DFT results

1. NiAs-type PbPt: DFT-PBE density ρ 14.45 g cm⁻³, decomposition energy (negative if stable) -60 meV per atom, cohesive energy (E_coh) 4.46 eV atom⁻¹, electronic DOS g(EF) 0.54 per eV per atom
2. Al8Re4La (I4/mmm, tetragonal): DFT (r2SCAN) density ρ 8.47 g cm⁻³, decomposition energy (negative if stable) 28 meV per atom, cohesive energy (E_coh) 5.21 eV atom⁻¹, electronic DOS g(EF) 0.34 per eV per atom
3. Ta3CsSe6 (P-31m, trigonal): DFT-PBE density ρ 6.36 g cm⁻³, decomposition energy (negative if stable) 83 meV per atom, cohesive energy (E_coh) 4.99 eV atom⁻¹, electronic DOS g(EF) 0.60 per eV per atom
4. Al4GaGe3Te4 (Pmn2_1, orthorhombic): r²SCAN+rVV10 density ρ 4.49 g cm⁻³, cohesive energy (E_coh) 3.64 eV atom⁻¹, electronic DOS g(EF) 0.14 per eV per atom
5. La2O2Te (I4/mmm, tetragonal): r²SCAN+rVV10 density ρ 6.57 g cm⁻³, decomposition energy (negative if stable) -220 meV per atom, cohesive energy (E_coh) 6.67 eV atom⁻¹
6. ScNaO2 (Fd-3m, cubic): DFT (r2SCAN) density ρ 3.61 g cm⁻³, decomposition energy (negative if stable) 14 meV per atom, cohesive energy (E_coh) 5.80 eV atom⁻¹
7. Cd3Zr (Pm-3m, cubic): DFT (r2SCAN) density ρ 8.44 g cm⁻³, decomposition energy (negative if stable) -19 meV per atom, cohesive energy (E_coh) 2.36 eV atom⁻¹, electronic DOS g(EF) 0.76 per eV per atom
8. Zn3S2F2 (C2, monoclinic): r²SCAN+rVV10 density ρ 4.35 g cm⁻³, cohesive energy (E_coh) 3.49 eV atom⁻¹